transition-state theory on r2SCAN+rVV10 gives the reaction Ge-Se + HBr → Ge-Br + H-Se of one molecule with one Ge-Se bond in vitreous GeSe2 (at one 2.51 Å bond picked as typical, with the attacked Ge bonded to 3 Se and 1 Ge, and the leaving Se to 3 Ge at angles of 105° and 111° to the bond) (remark: not checked against measurements; a learned potential made the glass; the highest of 2 saddles; a higher saddle may lie on the way; no tunnelling or back reaction) a log10(A/s⁻¹) at 900 °C (ZPE term included in A) of 13.0.
transition-state theory on r2SCAN+rVV10 predicts that the reaction Sn-O + NH3 → Sn-NH2 + H-O of one molecule with one Sn-O bond in vitreous ZnSnO3 (attack at Sn in 6-fold O coordination, breaking a typical 2.06 Å bond to O, which has 2 Zn and 2 Sn nearest neighbors and bond angles of 91°, 98° and 104° with that bond) (remark: not checked against measurements; a learned potential made the glass; other bonds change too; includes the molecule's move from another atom, where it may react more easily; rough, as the saddle's unstable mode wasn't resolved; the attacked bond doesn't fully break; no tunnelling or back reaction) has a log10(A/s⁻¹) at 25 °C (ZPE term included in A) of 14.4, a log10(A/s⁻¹) at 400 °C (ZPE term included in A) of 13.7 and a log10(A/s⁻¹) at 900 °C (ZPE term included in A) of 13.5.
transition-state theory on r2SCAN+rVV10 predicts that the reaction Si-O + H2 → Si-H + H-O of one molecule with one Si-O bond in glassy SiO_x at x = 1.5 (Si44O66 structural model) (at one Si–O bond (1.66 Å) chosen for its low-lying transition state, where the attacked Si has 3 O and 1 Si neighbors and the leaving O has 2 Si neighbors and a bond angle of 121°) (remark: not checked against measurements; the glass is a bond-switching model; no tunnelling or back reaction) has a log10(A/s⁻¹) at 900 °C (ZPE term included in A) of 11.1.
transition-state theory on r2SCAN+rVV10 gives the reaction Se-Se + H2O → Se-OH + H-Se of one molecule with one Se-Se bond in vitreous As2Se3 (representative 2.31 Å Se–Se bond, attacked Se with 1 Se + 1 As neighbours, leaving Se with 1 Se + 1 As at 103° to the bond) (remark: not checked against measurements; a learned potential made the glass; other bonds change too; no tunnelling or back reaction) a log10(A/s⁻¹) at 25 °C (ZPE term included in A) of 14.9, a log10(k/s⁻¹) at 400 °C, with the molecule already next to the bond of -0.7, a log10 per-bond rate (s⁻¹, equilibrated with 1 bar of gas, 400 °C) of -4.6, a log10(A/s⁻¹) at 400 °C (ZPE term included in A) of 13.6, a log10(k/s⁻¹) at 900 °C, with the molecule already next to the bond of 5.0 and a log10 per-bond rate (s⁻¹, equilibrated with 1 bar of gas, 900 °C) of -0.2.
transition-state theory on r2SCAN+rVV10 gives the reaction Si-O + H2S → Si-SH + H-O of one molecule with one Si-O bond in non-crystalline SiO2 with 1 mol of OH per 6 mol of Si (simulation cell Si36O75H6) (one representative site, d(Si–O) = 1.59 Å, ∠Si–O–Si = 172°, attacked Si bound to 4 O, leaving O to 2 Si) (remark: not checked against measurements; the glass is a bond-switching model; the attacked bond doesn't fully break; no tunnelling or back reaction) a log10(A/s⁻¹) at 900 °C (ZPE term included in A) of 12.0.
transition-state theory on r2SCAN+rVV10 gives the reaction Ge-Ge + HF → Ge-F + H-Ge of one molecule with one Ge-Ge bond in vitreous GeSe (single reaction site chosen for low ETS, 2.59 Å bond, first shell of attacked Ge: 2 Se and 1 Ge, of leaving Ge: 3 Se and 1 Ge, θ at the leaving atom = 107°, 116° and 122° relative to the bond) (remark: not checked against measurements; a learned potential made the glass; no tunnelling or back reaction) a log10(A/s⁻¹) at 900 °C (ZPE term included in A) of 13.8.